Computed values

Si0.5Ge0.5(100)-(2×1) with one H on each dimer atom, then O added at 3.3 per nm², recoil ejection of SiO2 from the surface, kick along the outward normal to the group SiO2 as a whole with ligands that it shared with its neighbours, which has 1 Si-Ge, 1 Si-O and 2 O-Si bonds to the surface and whose Si lies 2.69 Å below the highest atom, 1.22 nm² cell at 0 K, one trajectory after a recoil of 16.15 eV
functional: r2SCAN molecular dynamics
potential energy change ΔV at 7.64 fs along the trajectory: 2.84 eV
potential energy change ΔV at 16.3 fs along the trajectory: 5.81 eV
potential energy change ΔV at 25.28 fs along the trajectory: 7.06 eV
potential energy change ΔV at 37.28 fs along the trajectory: 7.46 eV
potential energy change ΔV at 50.78 fs along the trajectory: 8.09 eV
potential energy change ΔV at 65.63 fs along the trajectory: 8.80 eV

gas-phase dissociation Cu(NMe2)⁺ → Cu + NMe2⁺ (rearranged)
functional: ωB97M-V//ωB97X-D3(BJ)
remark: not checked against measurements; a structure keeps a stray imaginary mode
ΔE_diss(0 K): 0.94 eV

interstitial N2 in amorphous InGaZnO_x (In:Ga:Zn = 5:1:6), at a site beside a void where it rests at charge 0 as an N2 molecule, with N bonded to no metal, and N bonded to Zn at 2.44 Å, Fermi level at the conduction band minimum, against N2 gas
functional: DFT-r2SCAN
remark: a learned potential made the glass; not checked against measurements; without dispersion; one site in one model; includes a lasting rearrangement of the glass
ΔEf (charge 0): 1.10 eV

GaN(10-10) fully covered with Ga–NH2 and N–H groups (one adsorbate per top-layer Ga or N), band of the symmetric N-H stretch of weakly hydrogen-bonded NH2 bonded to Ga (one mode per cell) at the reacting site after the step N-H* + HfCl4 → N-HfCl3* + HCl, 1.0 nm² cell
functional: DFT-PBEsol
remark: not checked against measurements; the product may have lower forms; rough, from few k-points
infrared band strength per cell, summed over the two in-plane axes: 10 km/mol

initially bare ZrN(100), after adsorbing 7.2 O per nm², 0.84 nm² cell
functional: r2SCAN+rVV10
remark: a rebuilt layer, which a real surface needn't reach; from a provisional projection; the slab may be too thin
⟨ICOHP⟩ of intact Zr–N back bonds, before modification, surface Zr sites taking up 1 added O: -3.68 eV
ICOHP_avg,after of retained Zr–N back bonds for surface Zr coordinated by 1 added O: -3.77 eV

cubic SrTiO3 [#221], Ag_i defect
functional: r2SCAN with HSE06 band edges
remark: a lower state may be missing
zero-phonon energy for hole capture at a centre of charge +1: 1.70 eV
dFC (hole capture, initial charge state +1): 0.86 eV
classical barrier for nonradiative hole capture in charge state +1: 0.20 eV

α-Al2O3 [R-3c], Tc on Al's site, charge 0, spin 1, about C1 symmetry, nucleus: O with 3 Al at 1.82 to 1.96 Å and 1 Tc at 2.04 Å, 2.04 Å from the atom with the most spin
functional: DD-PBE0 on HSE06 geometries
¹⁷O isotropic hyperfine coupling constant: -1.62 MHz
A_dip(¹⁷O) (A∥ = A_iso + 2A_dip): -3.28 MHz
nuclear quadrupole coupling constant of ¹⁷O: 2.57 MHz
N↑ − N↓ in the atom's Voronoi cell: 0.042 electrons

TiTaN2 [#141], V_Ta–F complex, F next to 6 N and 2 Ta and 1 Ti, one Ti atom moved from its own site to a site of Ta
functional: DFT-r2SCAN
remark: the real crystal is probably full of vacancies, unlike this ideal one; rough, from a coarse k-mesh
defect relaxation volume: 1.7 Å³

Cr at the Σ13 (510) symmetric tilt grain boundary about [001] in bcc Mo, one solute atom per 0.76 nm²
functional: DFT-r2SCAN
remark: not checked against measurements
free-surface segregation energy, ΔE_seg^FS, relative to substitutional solute in bulk Mo, with the solute where cleavage leaves it (negative = segregation favored): -0.87 eV

second intermediate in the aqueous cleavage of the Si-O bond of Si(CH3)2(OH)-OSiH3 (a cluster model of a low-k organosilicate) by HF with HCl, 3 further explicit waters, etchant at 1 mol/L, its parts already together, associative path; at this point: adduct
functional: ωB97M-V/SMD//B3LYP-D4
Si(central)–O(leaving) Wiberg index: 0.53
IAO-derived charge of the silicon center: 1.71 e
q_IAO(leaving O): -0.83 e
Wiberg bond index of the newly formed Si–F bond: 0.47

amorphous In-Zn oxide (In:Zn = 2:1), O atom (bonded to 3 In; 2.77 Å from the defect) at an O vacancy (charge +2; the missing O was bonded to 3 In and 1 Zn; nearest metals In at 2.3 Å, In at 2.3 Å, In at 2.6 Å, Zn at 2.7 Å and In at 3.3 Å)
functional: DFT-r2SCAN
remark: such values missed their lab check; a learned potential made the glass; includes a lasting rearrangement of the glass
oxygen-17 quadrupolar coupling C_Q: 5.75 MHz
EFG tensor asymmetry: 0.62

Q³ α-cristobalite SiO2(101) surface (4.9 SiOH nm⁻²), band of the umbrella of CH3 bonded to Si (3 modes per cell) at the reacting site before the step O-SiMe3* + SiH(NMe2)3 → O-SiH(NMe2)2* + SiMe3(NMe2) (earlier: SiMe3(NMe2) binds at O-H and loses NMe2 as HNMe2), 1.6 nm² cell
functional: DFT-PBEsol
remark: not checked against measurements
out-of-plane IR intensity per cell: 21 km/mol

a-InZnO (In:Zn = 1:5), O atom (bonded to 4 Zn; 3.45 Å from the defect) at an O vacancy (charge +2; the missing O was bonded to 4 Zn; nearest metals Zn at 1.7 Å, Zn at 2.4 Å, Zn at 2.7 Å, Zn at 2.9 Å and In at 3.1 Å)
functional: DFT-r2SCAN
remark: not checked against measurements; a learned potential made the glass; includes a lasting rearrangement of the glass; without the cell's charged background, about 0.2 eV higher per unit of positive charge; with the core hole its sign may differ
initial-state contribution to the O 1s binding energy shift from the average over O atoms in the defect-free film: -0.03 eV
O 1s binding energy shift without final-state effects, relative to the same atom in the absence of the defect: 0.13 eV

amorphous SiO2 with an amorphous Al2O3 overlayer, O atom (bonded to 1 Si at 1.69 Å and 2 Al at 1.87 to 1.88 Å; 2.8 Å from the defect's centre; 0.1 Å into the amorphous SiO2 from the interface) at an O vacancy with added 2 H (charge +2; 1.8 Å into the amorphous Al2O3 from the interface) in a stack
functional: r2SCAN ΔSCF on HSE06 geometries
remark: atoms' shifts narrowly missed their lab check; one small model of the interface; includes a wider rearrangement of the stack
O 1s core-level shift (CLS) referenced to the same atom in the defect-free cell: 1.69 eV

splitting of the silicon model compound SiH(SiH3)2-SiH3 at the Si-Si bond by the OH⁻ anion in water, 4 further explicit waters, etchant at 1 mol/L, associative path
functional: ωB97M-V/C-PCM//B3LYP-D4
remark: this method missed its lab check
ΔG‡ at 25 °C (maximum rise in G from the reactants or any prior minimum): 54.8 kJ/mol
log10 of the Eyring rate constant per bond (s⁻¹) at 25 °C and 1 M etchant: 3.2

fluorinated anatase TiO2(001), with 4.7 terminal F per nm², recoil ejection of Ti from the surface, kick along the outward normal to the Ti atom, which has 5 Ti-O bonds to the surface and lies 1.67 Å below the highest atom, 1.28 nm² cell at 0 K
functional: r2SCAN molecular dynamics
remark: not checked against measurements; the free atom's calculated spin isn't the real one's
kinetic energy left in the outward centre-of-mass motion of TiO2 once free of the surface, estimated for a recoil of 15.93 eV: 0.19 eV
kinetic energy left in the outward centre-of-mass motion of TiO2 once free of the surface, estimated for a recoil of 17.03 eV: 1.18 eV
kinetic energy left in the outward centre-of-mass motion of TiO2 once free of the surface, estimated for a recoil of 21.62 eV: 4.72 eV
kinetic energy left in the outward centre-of-mass motion of TiO2 once free of the surface, estimated for a recoil of 30.86 eV: 9.76 eV